BaMg2S3 (P-3m1, no. 164) by GGA-PBEsol => harmonic average of the effective mass of holes over crystal directions 0.447 m_e, Hill-averaged shear modulus G_H 33.78 GPa, Young's modulus (Voigt–Reuss–Hill average) 86.00 GPa, C11 97.42 GPa, C12 42.98 GPa
Ti3VAl2C2 (P3m1, no. 156) by HSE => volume per atom 13 A^3/atom